Calculations on a freestanding sheet of ordered W0.5Mo0.5SSe (uniaxial strain of +0.8% parallel to the shortest primitive vector) with GFN1-xTB (tight binding) (remark: without LO-TO splitting) yield a highest zone-center phonon frequency of 395 cm⁻¹.